Simulation summary

Calculations on an O atom (bonded to 2 Ga and 1 Zn; 3.43 Å from the defect) at an O vacancy (charge +2; the missing O was bonded to 3 In; nearest metals In at 2.2 Å, In at 2.3 Å, In at 2.6 Å, Ga at 3.3 Å and Zn at 3.7 Å) in InGaZnO4 (amorphous, low density, 4.75 g/cm³) with HSE06 on r²SCAN geometries (remark: such values missed their lab check; a learned potential made the glass; includes a lasting rearrangement of the glass) yield a ¹⁷O quadrupolar coupling constant C_Q of 6.06 MHz.